First-principles data

HSE03 predicts that MgNiCuSn (F-43m, No. 216) has a density of states within about 0.2 eV of the Fermi level of 0.233 states/eV per atom, a mean Fermi velocity of 11.35 10⁵ m/s, a shear modulus (Hill average) of 44.10 GPa, a Young's modulus (Hill average) of 115.9 GPa, an elastic constant C11 of 130.6 GPa and an elastic constant C12 of 90.23 GPa.
DFT (PBEsol) predicts that Fe2Ni2Al (R-3m, No. 166) has a density of states within about 0.2 eV of the Fermi level of 1.045 states/eV per atom, a spin polarisation near the Fermi level of -54.65 % and a largest spin moment on one atom of 2.397 μB.
PET-MAD-S 1.6+D3(BJ) (machine-learned potential) predicts that InBN2 (P-4m2, No. 115) (under 4.5 GPa pressure) has a volume of 9.7 Å³ per atom.
r2SCAN meta-GGA predicts that Gd3PdRh5In3 (Imm2, No. 44) has a density of states within about 0.4 eV of the Fermi level of 0.527 states/eV per atom, a spin polarisation near the Fermi level of 3.96 %, a highest zone-centre vibration of the computed cell of 169.7 cm⁻¹ and a largest spin moment on one atom of 7.090 μB.